According to r2SCAN+rVV10, a surface Ta atom (bonded to 5 N, and to Si of the adsorbate; 0.5 Å below the adsorbate-free surface's top heavy atom) beside intact adsorbed SiF4 on clean c-TaN(100) with a distorted structure (adsorbed at an areal density of 0.65/nm²) (remark: the thin slab distorts; the surface is metastable, as it has a lower form; partly dissociated, with a bond stretched by over 18%) has a shortest Ta–N bond of 2.16 Å, a maximum Ta–N bond length of 2.34 Å and a d(Ta–Si_ads) of 2.69 Å.